Calculated properties

- NH4SF3 (space group C2/m): r2SCAN+D4 magnetization M 0.00 μ_B/atom
- RbF2 (space group I4/mmm, #139): DFT-HSE06 computed E_gap 3.98 eV
- LiGaSe2 (space group Pna2_1, #33): DFT-r2SCAN formation energy from the elements -1.06 eV atom⁻¹
- Li3Al3Te2O12 (space group R3, #146): DFT-r2SCAN shear modulus 91 GPa, Young's modulus E 231 GPa